1. Na$_6$Si$_2$O$_7$ (space group C2/m): r2SCAN+rVV10 (remark: doubtful: it includes the strain energy of another functional's geometry) formation energy -2.33 eV/atom [experiment: Na6Si2O7 (phase not stated): formation enthalpy = -3632 kJ/mol (298 K)]
2. 1T-TaS2 (space group P-3m1): optB88-vdW formation energy -1.33 eV/atom [experiment: TaS2 (phase not stated): formation enthalpy = -354 kJ/mol, or -1.223 eV/atom (298.15 K)]
3. LaLu$_2$Ni$_4$Zn$_2$ (space group C2/m): PBEsol formation energy -0.44 eV/atom
4. NbW$_3$Se$_5$Te$_3$ (space group P3m1): LDA (remark: doubtful: it includes the strain energy of another functional's geometry) formation energy -0.43 eV/atom
5. Co$_3$Pt$_2$Fe$_3$ (space group R$\bar{3}$m): SCAN+rVV10 (remark: doubtful: it includes the strain energy of another functional's geometry) formation energy -0.25 eV/atom
6. NbCo2Sb (space group Fm-3m): MACE-MPA-0 (machine-learned potential) formation energy 0.01 eV/atom
7. C$_{10}$H$_2$F$_4$O$_2$S (space group P$\bar{1}$): LDA (remark: doubtful: it includes the strain energy of another functional's geometry) formation energy -0.51 eV/atom
8. C$_6$H$_{12}$Cl$_2$HgN$_4$S$_3$ (space group P$\bar{1}$): BEEF-vdW (remark: doubtful: it includes the strain energy of another functional's geometry) formation energy -0.15 eV/atom
9. K$_2$ZrTaC$_6$ (space group Fm$\bar{3}$m): HSE06 formation energy 1.78 eV/atom
10. Y$_4$AlS$_3$ (space group I4/mmm): PBEsol formation energy -1.67 eV/atom
11. HfTiSe2Te2 (space group C2/m): PET-MAD-S 1.6 (machine-learned potential) (remark: doubtful: it includes the strain energy of another functional's geometry) formation energy -1.16 eV/atom
12. C10H10Br6IN2P (space group C2/m): r2SCAN+D3(BJ) formation energy -0.17 eV/atom
13. Ca$_4$Al$_2$Ge$_2$AsP (space group Pm): r2SCAN formation energy -0.89 eV/atom
14. Ni$_2$Ru$_7$ (space group Immm): PET-OMat-S (machine-learned potential) formation energy 0.12 eV/atom
15. Nb$_5$MoSn$_2$ (space group P$\bar{4}$m2): r2SCAN formation energy -0.21 eV/atom
16. CaMg$_5$As$_4$ (space group P$\bar{3}$m1): r2SCAN formation energy -0.95 eV/atom